First-principles data

crystal & system & method & remark & result \\
\hline
a-In–Ga–Zn–O with cation ratio In:Ga:Zn = 3:2:1 & Ga atom (bonded to 4 O; 3.34 Å from the defect) at interstitial H (charge +1; as a hydroxyl; nearest metals In at 2.5 Å, In at 2.5 Å, In at 2.6 Å, In at 3.1 Å and Ga at 3.3 Å) & LAK on r²SCAN geometries & such values missed their lab check; a learned potential made the glass & C_Q (e²qQ/h) of ⁷¹Ga 21.3 MHz \\
a-Ga$_2$O$_3$ & Ga atom (bonded to 4 O; 2.25 Å from the defect) at interstitial H (charge -1; as a hydroxyl; nearest metals Ga at 2.3 Å, Ga at 2.5 Å, Ga at 2.7 Å, Ga at 2.8 Å and Ga at 3.0 Å) & r²SCAN & such values missed their lab check; a learned potential made the glass; metals trap two of the electrons; includes a lasting rearrangement of the glass & C_Q (e²qQ/h) of ⁷¹Ga -24.6 MHz; η$_Q$ 0.74 \\